{"compound": "YbRhF6", "space_group": "Fm-3m, cubic", "method": "hybrid DFT (HSE06)", "computed E_gap [eV]": 3.92}